Relaxed structures from a DFT study of interstitial O near the interface of monoclinic ZrO2(001) on amorphous SiO2

They can include metastable forms and reference structures, such as a clean host or a free molecule. Learned potentials proposed many of the starting structures, and made any amorphous part.

A periodic cell (O357Si78Zr100, charge +1, net moment 1 μB), relaxed in HSE06:
535
Lattice="11.6852 11.6515 0 -11.4247 11.6515 0 0 0 26.6745" pbc="T T T"
O -0.946 1.851 0.146
O 0.549 4.127 0.093
O 2.899 8.716 0.133
O -3.529 8.905 0.129
O 8.023 8.908 0.119
O -8.063 11.427 0.107
O 3.489 11.427 0.108
O 0.679 15.778 0.095
O 3.029 20.365 0.13
O 1.189 6.817 0.241
O -0.819 13.504 0.155
O 1.318 18.467 0.239
O -5.185 15.838 0.351
O 6.371 15.838 0.354
O 0.602 9.392 0.538
O -8.612 13.958 0.547
O 2.94 13.957 0.547
O 0.733 21.044 0.53
O -1.816 5.36 0.563
O -1.687 17.008 0.561
Zr -5.792 11.492 0.68
Zr 5.764 11.492 0.667
O -3.905 11.925 0.674
O 7.649 11.934 0.653
O -6.084 7.091 0.833
O 5.47 7.087 0.828
Zr 3.548 6.832 1.017
Zr -1.462 9.085 1.008
Zr 3.679 18.484 1.02
Zr -1.332 20.737 0.998
Zr 0.812 2.261 1.269
Zr -3.714 4.525 1.281
Zr 0.942 13.911 1.274
Zr -3.585 16.172 1.279
Zr -2.221 12.45 1.447
Zr 9.333 12.451 1.432
Zr -6.636 14.875 1.424
Zr 4.919 14.872 1.421
Zr 0.146 5.645 1.618
Zr -9.113 10.195 1.58
Zr 2.442 10.194 1.585
Zr 0.277 17.297 1.617
Zr -4.678 8.057 1.697
Zr 6.875 8.059 1.687
O 3.678 4.93 1.805
O -10.204 11.982 1.819
O 1.348 11.981 1.825
O 3.813 16.583 1.809
O -5.63 9.819 1.919
O 5.92 9.819 1.907
O -3.038 14.362 1.854
O 8.526 14.369 1.853
O -0.681 19.077 2.049
O -0.809 7.427 2.058
O 10.207 10.798 2.435
O -5.907 13.135 2.404
O 5.645 13.134 2.394
O -3.747 6.227 2.498
O -1.346 10.796 2.45
O -3.618 17.877 2.49
O 0.922 3.827 2.583
O -8.236 8.462 2.615
O 3.316 8.459 2.615
O 1.053 15.479 2.585
O 8.705 8.741 2.742
O -0.623 1.768 2.784
O 1.747 6.332 2.837
O -2.848 8.74 2.758
O -7.648 11.06 2.818
O 3.906 11.059 2.818
O -0.495 13.419 2.789
O 1.883 17.985 2.832
O -5.055 15.705 2.867
O 6.506 15.704 2.873
O -1.13 5.176 3.269
O 1.265 9.831 3.308
O -3.212 12.226 3.343
O 8.337 12.226 3.315
O -7.856 14.531 3.27
O 3.698 14.531 3.266
O -0.994 16.831 3.272
O 1.395 21.483 3.298
O -5.607 7.66 3.536
O 5.949 7.662 3.529
Zr 2.665 4.661 3.739
Zr -11.193 11.667 3.695
Zr 0.356 11.663 3.7
Zr -4.213 13.975 3.735
Zr 7.354 13.976 3.732
Zr 2.799 16.314 3.736
Zr -1.839 18.695 3.744
Zr -1.965 7.041 3.754
Zr -6.662 9.44 3.783
Zr 4.894 9.44 3.778
Zr 4.153 12.726 4.046
Zr -2.802 10.397 4.135
Zr 8.752 10.403 4.114
Zr -7.411 12.725 4.055
Zr -0.596 3.398 4.19
Zr -5.17 5.753 4.203
Zr 1.799 8.017 4.162
Zr -0.469 15.05 4.191
Zr -5.043 17.405 4.195
Zr 1.93 19.672 4.158
O 4.377 5.44 4.516
O -4.823 10.119 4.508
O 6.732 10.124 4.492
O -9.458 12.447 4.454
O 2.098 12.449 4.451
O -2.482 14.738 4.537
O 4.512 17.088 4.523
O -2.606 3.068 4.555
O -0.217 7.619 4.62
O -0.086 19.273 4.606
O 1.315 3.679 5.144
O -0.922 10.656 5.096
O 10.631 10.657 5.076
O -5.518 12.99 5.082
O 6.04 12.996 5.064
O 1.448 15.333 5.144
O -3.271 5.994 5.159
O -7.88 8.332 5.201
O 3.674 8.333 5.198
O -3.144 17.645 5.15
O -0.289 1.484 5.383
O -2.496 8.451 5.426
O -7.112 10.808 5.39
O 4.444 10.811 5.385
O -0.164 13.13 5.385
O -4.75 15.461 5.422
O 6.819 15.463 5.435
O 2.242 17.783 5.447
O -2.369 20.106 5.407
O 2.109 6.127 5.452
O -7.798 13.73 5.941
O 3.767 13.732 5.938
O 1.516 20.718 5.949
O -0.964 4.441 6
O 1.386 9.058 5.961
O -3.192 11.379 5.996
O 8.36 11.416 5.952
O -0.833 16.07 6.014
O -5.535 6.667 6.095
O 6.013 6.659 6.088
Zr 1.617 1.754 6.329
Zr -5.206 11.044 6.338
Zr 6.356 11.057 6.327
Zr 1.758 13.397 6.31
Zr -2.991 4.096 6.393
Zr 3.975 6.415 6.414
Zr -0.594 8.695 6.396
Zr -2.871 15.732 6.385
Zr 4.11 18.079 6.416
Zr -0.469 20.353 6.377
Zr 10.118 12.082 6.737
Zr -6.067 14.438 6.741
Zr 5.503 14.432 6.741
Zr 0.79 5.112 6.818
Zr -3.783 7.415 6.828
Zr -8.411 9.743 6.784
Zr 3.148 9.743 6.776
Zr -1.438 12.083 6.752
Zr 0.925 16.778 6.806
Zr -3.652 19.061 6.814
O 6.796 9.205 7.137
O -9.373 11.549 7.089
O 2.174 11.539 7.079
O -2.43 13.875 7.138
O 4.409 4.577 7.179
O -4.764 9.199 7.152
O 9.202 13.922 7.184
O 4.58 16.247 7.186
O -0.122 6.921 7.295
O 0.005 18.574 7.271
O -0.579 10.379 7.708
O -5.159 12.725 7.716
O 6.388 12.728 7.688
O 1.839 15.066 7.746
O -0.459 22.033 7.676
O 1.663 3.403 7.755
O -2.903 5.724 7.82
O -7.509 8.048 7.814
O 4.036 8.039 7.808
O -2.784 17.362 7.806
O 0.127 1.301 7.998
O -6.7 10.612 7.983
O 4.852 10.611 7.968
O 0.283 12.977 7.988
O -4.347 15.312 8.018
O 7.243 15.314 8.045
O 2.491 5.973 8.084
O -2.093 8.264 8.099
O 2.638 17.629 8.075
O -1.967 19.914 8.072
O 9.023 11.748 8.55
O 2.159 21.04 8.545
O 2.037 9.388 8.557
O -2.486 11.76 8.622
O -7.103 14.111 8.583
O 4.462 14.124 8.58
O -0.306 4.757 8.672
O -4.816 7.107 8.746
O 6.72 7.105 8.718
O -0.143 16.416 8.668
Zr -10.446 11.215 8.924
Zr 1.11 11.208 8.925
Zr -3.534 13.494 8.927
Zr 8.127 13.555 8.948
Zr 3.353 4.247 9.017
Zr -5.815 8.894 8.999
Zr 5.739 8.894 8.976
Zr 3.55 15.94 9.014
Zr -1.234 6.565 9.114
Zr -1.087 18.247 9.107
Zr -6.7 12.262 9.341
Zr 4.886 12.272 9.304
Zr 0.167 2.926 9.417
Zr -2.069 9.905 9.427
Zr 9.465 9.935 9.382
Zr 0.475 14.618 9.355
Zr -4.269 16.906 9.442
Zr -4.374 5.264 9.484
Zr 2.545 7.624 9.478
Zr 2.66 19.286 9.492
O -8.689 11.908 9.717
O 2.864 11.927 9.698
O -1.684 14.34 9.652
O -4.075 9.649 9.775
O 7.472 9.62 9.767
O -1.828 2.455 9.937
O -6.278 16.609 9.901
O 5.302 16.6 9.924
O 0.546 7.184 9.989
O 0.679 18.829 9.959
O -0.085 21.888 10.233
O 2.032 3.208 10.347
O -0.181 10.262 10.297
O -4.8 12.484 10.318
O 6.766 12.525 10.288
O -7.095 7.813 10.442
O 4.447 7.822 10.432
O 2.236 14.898 10.352
O -2.406 17.116 10.437
O -2.522 5.442 10.46
O 5.204 10.317 10.547
O 0.486 1.001 10.606
O -6.353 10.301 10.578
O 0.614 12.74 10.577
O -4.053 15.016 10.55
O 7.552 14.977 10.585
O 2.873 5.634 10.67
O -2.043 13.443 10.712
O 3.014 17.313 10.681
O -1.742 7.984 10.796
O -1.631 19.639 10.778
O -7.058 13.292 11.122
O 4.493 13.279 11.106
O 2.263 20.572 11.15
O 2.125 8.922 11.16
O 9.042 11.069 11.169
O -0.211 3.905 11.304
O -2.463 10.876 11.31
O -0.081 15.504 11.289
O -4.791 6.158 11.601
Zr 7.128 10.574 11.637
Zr -9.078 12.865 11.589
Zr 2.506 12.854 11.567
Zr -2.147 15.433 11.62
O -4.665 17.855 11.597
Zr -2.255 3.657 11.655
Zr 4.769 5.961 11.674
Zr 0.16 8.292 11.722
Zr -4.439 10.518 11.697
Zr 4.885 17.637 11.694
Zr -0.789 11.867 11.849
Zr -5.211 13.871 11.84
Zr 6.312 13.895 11.83
Zr 0.25 19.988 11.754
Zr -7.676 9.539 11.948
Zr 3.902 9.537 11.928
Zr 10.835 11.645 11.881
Zr 1.582 4.616 12.067
Zr 1.703 16.294 12.081
O -4.037 8.774 12.405
O 7.597 8.873 12.426
O -8.503 11.229 12.375
O 3.058 11.218 12.368
Zr -3.073 7.081 12.463
O 5.149 15.52 12.545
Zr -2.955 18.799 12.469
O 1.488 6.915 12.566
O -6.35 15.522 12.567
O 1.599 18.583 12.603
O -0.351 21.579 12.726
O -0.779 9.939 12.752
O 2.591 2.912 12.894
O 7.37 12.361 12.924
O 9.816 13.315 12.887
O 2.682 14.553 12.906
O -4.179 12.327 12.958
O -3.644 14.691 13.049
O -2.104 4.996 13.146
O -7.544 7.77 13.053
O 4.011 7.785 13.05
O 5.507 10.612 13.112
O 7.804 14.76 13.098
O -0.95 7.131 13.235
O -6.062 10.599 13.157
O 0.798 12.159 13.15
O -10.742 12.276 13.219
O -1.661 13.094 13.238
O -2.012 16.67 13.158
O -0.858 18.794 13.244
O 3.32 5.445 13.3
O 3.419 17.099 13.319
Si 2.73 6.928 13.601
O 4.901 13.244 13.649
Si -7.378 14.76 13.597
Si 4.146 14.756 13.593
Si 2.847 18.593 13.628
O 0.495 4.837 13.679
O -6.608 13.256 13.66
Si 8.412 13.381 13.708
O 0.576 16.488 13.66
Si -3.138 13.325 13.79
Si -0.857 5.636 13.987
Si -0.758 17.309 13.994
O 1.405 9.793 14.206
Si -6.387 11.706 14.293
Si 5.172 11.697 14.263
O 1.7 21.53 14.305
O -3.383 7.011 14.443
O -3.268 18.695 14.447
Si -10.755 11.341 14.528
Si 0.76 11.309 14.512
O 3.916 11.092 15.046
O 2.24 7.429 15.062
O -0.714 11.038 15.142
O 10.847 11.071 15.106
O -7.667 11.173 15.075
O -7.509 15.203 15.099
O 4.072 15.219 15.091
O 2.409 19.114 15.098
O 8.308 13.337 15.329
O 6.24 11.896 15.442
O -3.329 13.396 15.399
Si 1.539 8.809 15.529
O -5.326 11.884 15.483
O -1.028 5.425 15.584
O -0.902 17.094 15.591
Si 1.744 20.514 15.584
O -2.538 9.161 15.706
O 9.052 9.174 15.71
O 1.632 11.977 15.703
O -9.956 12 15.792
Si -3.251 7.698 15.884
Si -3.111 19.378 15.888
O 0.027 8.682 16.055
Si -1.143 9.82 16.136
O 0.211 20.387 16.058
Si -0.977 21.507 16.115
Si -8.655 11.194 16.335
Si 2.907 11.152 16.285
Si 7.005 13.024 16.296
Si -4.613 13.034 16.354
O -4.708 7.875 16.534
O 6.855 7.906 16.535
O 6.105 14.368 16.526
O 2.445 9.623 16.601
O -5.526 14.362 16.592
Si -6.899 15.236 16.581
Si 4.711 15.216 16.562
O -9.051 9.65 16.695
O 4.698 5.152 16.903
O 4.867 16.774 16.93
Si -1.192 5.862 17.132
O -2.43 6.893 17.05
Si -1.065 17.533 17.139
O -2.305 18.56 17.056
O 3.589 14.541 17.497
O -8.028 14.605 17.54
O 0.168 6.579 17.629
O -1.222 10.403 17.618
O 10.362 10.453 17.595
O 3.515 11.895 17.562
O -8.015 11.951 17.592
O 0.292 18.256 17.637
O -6.933 7.711 17.721
O 4.621 7.732 17.721
O 7.335 12.387 17.741
O -4.263 12.395 17.792
Si -5.434 8.338 17.885
Si 6.123 8.356 17.885
Si 4.201 6.192 18.045
O -5.212 9.928 17.989
O 6.331 9.948 17.982
Si 4.332 17.823 18.048
O -1.43 4.689 18.265
O 2.624 6.09 18.288
O -1.297 16.352 18.265
O 2.75 17.717 18.258
Si -8.386 13.303 18.412
Si 3.177 13.263 18.376
O 1.609 13.253 18.728
O 1.475 1.605 18.773
Si -4.514 11.139 18.81
Si 7.064 11.15 18.783
Si 1.173 6.436 18.88
Si 1.313 18.093 18.873
Si -1.448 10.698 19.179
Si 10.124 10.696 19.161
O -4.878 7.722 19.289
O 6.679 7.74 19.289
O 4.997 5.714 19.362
O -3.053 10.78 19.436
O 8.517 10.765 19.409
O 5.1 17.365 19.389
O -0.672 12.062 19.543
O 10.878 12.057 19.578
O 1.24 7.81 19.705
O 4.111 13.32 19.67
O -7.437 13.36 19.699
Si -0.628 16.057 19.747
O 1.414 19.461 19.706
Si -0.768 4.402 19.752
O 0.605 5.262 19.832
O 0.741 16.922 19.828
Si 0.357 1.459 19.938
Si 0.499 13.109 19.905
O -0.4 2.868 20.047
O -5.584 11.462 19.975
O 6.01 11.491 19.958
O -0.25 14.522 20.024
O -0.612 21.15 20.014
O -0.761 9.518 20.055
Si -5.395 6.469 20.165
Si 6.172 6.475 20.155
O -4.161 5.473 20.4
O -4.015 17.137 20.395
O -9.754 10.22 20.528
O 1.802 10.206 20.523
Si 0.688 9.018 20.591
Si 0.833 20.67 20.579
Si -6.611 12.447 20.736
Si 4.953 12.439 20.721
O -1.745 4.835 20.968
O -1.605 16.476 20.969
O -10.271 12.646 21.293
O 1.303 12.641 21.255
O 5.909 13.432 21.545
Si -3.203 5.008 21.611
O -6.04 6.877 21.603
O 5.512 6.87 21.59
Si 2.202 11.326 21.639
O 3.805 11.644 21.584
O -7.763 11.664 21.602
O -5.626 13.418 21.556
Si -3.063 16.661 21.608
Si -9.362 11.333 21.655
O 0.544 8.579 22.147
O -6.167 15.907 22.099
O 5.385 15.915 22.108
O 0.672 20.232 22.135
O -3.662 15.247 22.195
O 7.888 15.243 22.198
Si -5.171 14.677 22.434
Si 6.377 14.68 22.433
Si 5.088 5.758 22.687
Si 5.216 17.416 22.698
O -3.208 6.184 22.753
O -3.066 17.836 22.751
O -9.812 10.691 23.096
O 1.743 10.7 23.085
O 3.599 5.881 23.241
O 3.725 17.54 23.247
Si 0.774 9.433 23.5
Si 0.901 21.075 23.495
O -5.486 5.913 23.973
O -5.353 14.135 23.959
O 6.194 14.126 23.953
O -5.35 17.561 23.959
Si -4.069 6.65 24.062
O -0.646 9.928 24.066
Si -3.935 18.3 24.055
O -0.522 21.568 24.059
O -4.309 8.226 24.319
O 7.247 8.225 24.309
O -1.198 12.365 24.449
O 10.367 12.361 24.438
O -0.21 3.009 24.519
O 1.741 4.698 24.462
O -0.082 14.658 24.523
O 1.869 16.347 24.462
O -3.156 10.485 24.578
O 8.397 10.487 24.567
Si 3.25 5.197 24.673
O 1.366 8.502 24.682
O -7.869 13.11 24.68
O 3.677 13.109 24.678
Si 3.377 16.848 24.675
O 1.491 20.141 24.677
O -0.726 5.539 24.855
Si -1.638 10.867 24.902
Si 9.918 10.865 24.891
O -0.598 17.188 24.854
Si -6.587 14.101 24.981
Si 4.961 14.098 24.976
O -7.238 15.569 25.038
O 4.315 15.568 25.033
Si 0.354 4.388 25.157
Si 0.483 16.038 25.159
Si -0.349 1.629 25.302
Si 7.391 9.476 25.347
Si -0.225 13.282 25.31
O -3.299 6.076 25.372
Si -4.164 9.475 25.359
O -3.171 17.726 25.369
O 3.466 6.227 25.845
O -5.495 10.271 25.785
O 6.058 10.272 25.771
O -10.272 12.741 25.758
O 1.277 12.739 25.764
Si -1.764 6.258 25.86
Si -1.636 17.906 25.859
O 3.595 17.872 25.851
O -1.32 7.77 26.107
Si -8.637 12.76 26.067
Si 2.913 12.759 26.068
O -1.192 19.418 26.101
Si 1.401 8.3 26.281
Si 1.531 19.948 26.276
O -6.154 13.503 26.444
O 5.396 13.503 26.439
O -1.5 10.853 26.523
O 10.054 10.853 26.511
